{"formula": "Fe2P-type Pd2Si (10-10) surface", "case": "t_film = 22.4 Å", "xc": "PBEsol", "vacuum work function [eV]": 4.83, "lab value": "Pd2Si (P-62m): work function = 5.1 eV"}
{"formula": "ZrMoS4", "sg": "P-6m2", "case": "neutral S vacancy (next to 3 Mo), 24-atom cell, from the pure elements", "xc": "optB88-vdW", "remark": "doubtful: it includes the strain energy of another functional's geometry", "formation enthalpy [eV]": 3.51}